DFT results

Al4 Ge1 O8 (C2/m) by MACE-MPA-0 (machine-learned potential) -> energy of formation -2.9 eV/atom
Ge2 Hf1 O8 Zr1 (P2) by GGA-PBE -> energy of formation -2.5 eV/atom
Zn6SeTe5 (Cmmm) by GGA-PBEsol -> energy of formation -0.2 eV/atom
Ag1 Li2 Sn1 (F-43m) by PW91 -> energy of formation -0.4 eV/atom
Mg2 S1 Se1 (P63mc) by LAK (remark: doubtful: it includes the strain energy of another functional's geometry) -> energy of formation -1.6 eV/atom
HfPbGeSiO8 (P2) by GGA-PBEsol -> energy of formation -2.1 eV/atom
Bi2 Sb1 Se3 (P-3m1) by WC (remark: doubtful: it includes the strain energy of another functional's geometry) -> energy of formation -0.2 eV/atom
W4N3 (I4/mmm) by revTPSS (remark: doubtful: it includes the strain energy of another functional's geometry) -> energy of formation 0.0 eV/atom
Ga3 In1 N6 Sc2 (Cm) by DFT-LDA (remark: doubtful: it includes the strain energy of another functional's geometry) -> energy of formation -0.9 eV/atom
Cd3 Se2 Te1 (Imm2) by DFT-LDA -> energy of formation -0.5 eV/atom
Mo1 Ru1 Ta1 W1 (F-43m) by GGA-PBEsol -> energy of formation -0.1 eV/atom
Hf2 In1 S3 (P-3m1) by GGA-PBEsol (remark: doubtful: it includes the strain energy of another functional's geometry) -> energy of formation -1.2 eV/atom